At the r2SCAN ΔSCF on r2SCAN+rVV10 geometries level, a surface Ta atom (bonded to H and 10 Ta; level with the adsorbate-free surface's top heavy atom; one of 2 alike) beside the adsorbed product of the step Et* → CH2=CH2* + H* (earlier: Et is adsorbed alone) on clean Ta(110) (θ = 0.81 nm⁻²) (remark: the product may have lower forms) shows a Ta 4f7/2 core-level binding energy relative to E$_{F}$ (calibrated against one experimental peak) of 21.90 eV, a Ta 4f7/2 core-level shift with respect to the substrate line of 0.33 eV, a Ta 4f7/2 XPS shift due to initial-state effects, measured from the substrate's own peak of 0.41 eV and a final-state (screening) contribution to the Ta 4f7/2 binding energy shift from the substrate line of -0.08 eV.
At the HSE06 ΔSCF on r2SCAN+rVV10 geometries level, a surface Ta atom (bonded to 5 O, and to S of the adsorbate; 3.8 Å below the adsorbate-free surface's top heavy atom) beside intact adsorbed EtSH on a-Ta$_{2}$O$_{5}$ functionalized with OH at 4.7 groups/nm² (θ = 0.79 nm⁻²) (remark: its lab check passed, but had no case like this; one small patch, and a learned potential made the glass; the surface is metastable, as it has a lower form; its calibration, in a metal, may not carry over; less sure for a transition metal in a compound) shows a Ta 4f7/2 core ionization energy (relative to the vacuum level of the surface with no adsorbate, calibrated using one experimental peak) of 30.81 eV.
At the PBEsol ΔSCF on r2SCAN+rVV10 geometries level, a surface Ta atom (bonded to 3 N, and to 2 C and Mo of the adsorbate; level with the adsorbate-free surface's top heavy atom) beside reacted Mo(CO)6 (split into C5MoO5 (on Ta) and CO (on Ta)) on bare θ-TaN(0001), ending in Ta (coverage 1.12 per nm²) (remark: its lab check passed, but had no case like this; the surface is metastable, as it has a lower form; its calibration, in a metal, may not carry over; other products may be lower) shows a Ta 4f7/2 core-level binding energy relative to E$_{F}$ (calibrated against one experimental peak) of 23.00 eV.